Calculations on a Ga atom (with a share of the trapped electrons; neighbours O at 1.84, 1.92 and 1.96 Å; nearest metal In at 2.62 Å; 1.5 Å from the defect) at an O vacancy holding one H (charge -1; as H on metal; the missing O was bonded to 2 In and 1 Ga; nearest metals Ga at 1.5 Å, In at 1.8 Å, In at 2.3 Å, Ga at 3.0 Å and Ga at 3.3 Å) in amorphous InGaO_x (In/Ga = 1/1) with r2SCAN meta-GGA (remark: a learned potential made the glass; it may ionize in a larger cell; metals trap two of the electrons, and in HSE06 such forms are almost never as stable as charge +1) yield a gain ΔN_s in sphere-integrated s-state occupation, referenced to the same atom in the defect-free system of 0.06.
Calculations on a Zn atom (with a share of the trapped electrons; neighbours O at 2.06 and 2.06 Å; nearest metal Ga at 2.95 Å; 4.62 Å from the defect) at an O vacancy holding one H (charge -1; as H on metal; the missing O was bonded to 2 In, 1 Ga and 1 Zn; nearest metals Zn at 1.9 Å, In at 2.3 Å, In at 2.3 Å, Ga at 2.5 Å and In at 3.4 Å) in amorphous phase of In-Ga-Zn-O with 1:2:1 cation stoichiometry with r2SCAN meta-GGA (remark: a learned potential made the glass; it may ionize in a larger cell; metals trap two of the electrons, and in HSE06 such forms are almost never as stable as charge +1) yield a gain ΔN_s in sphere-integrated s-state occupation, referenced to the same atom in the defect-free system of 0.12.